First-principles data

Q: What does SCAN+rVV10 give for Zn₃Cd₃S₂Te₄ in P3m1?
A: The mean electron mass is 0.10 m_e.

Task: estimate the DFT-PBEsol result for 4H-GeC in P6₃mc (ε_[0001] = -1.5%, uniaxial) (remark: doubtful: the result may have an error that comes from the set-up or the analysis).
Answer: mean electron mass 0.37 m_e

Task: estimate the MACE-MPA-0+D3(BJ) (machine-learned potential) result for MgSnP2O8 in C2/m.
Answer: volume 11.5 Å³/atom

Q: What does LAK give for TiLaSbO₆ in P312 (remark: doubtful: it includes the strain energy of another functional's geometry)?
A: The energy of formation is -2.98 eV/atom.

Q: What does PET-OMat-S (machine-learned potential) give for Rh5Ni2 in I4/mmm?
A: The bulk modulus is 224 GPa.

Q: What does DFT-PBEsol give for SrCuBr₄ (strontium copper bromide) in I4/mcm?
A: The density of states within about 0.4 eV of the Fermi level is 0.368 states/eV per atom, the spin polarisation near the Fermi level is -2.09 % and the largest spin moment on one atom is 0.201 μB.

Task: estimate the SevenNet-0+D3(BJ) (machine-learned potential) result for GaCd₂AgS₂Se₂ in Cm.
Answer: volume 24.8 Å³/atom

Q: What does vdW-DF2 give for Ca₂TeF₂ in P3̄m1 (-1.5% biaxial (112̄0) strain at constant perpendicular cell length)?
A: The mean electron mass is 0.49 m_e.

Q: What does LDA+U give for CuAg₂N (copper silver nitride) in C2/m (with the lattice vectors of CuAg₂O)?
A: The density of states within about 0.2 eV of the Fermi level is 0.451 states/eV per atom.

Task: estimate the DFT-r2SCAN result for the Co-Fe-Pt-Ni compound Co₂Fe₂PtNi₃ in I4mm.
Answer: energy of formation -0.11 eV/atom

Task: estimate the MGGAC result for SnHf₂SSe₅ in P3m1.
Answer: mean electron mass 0.48 m_e

Task: estimate the DFT (LDA) result for Pt₂NbSSe₅ in P3m1.
Answer: volume 19.9 Å³/atom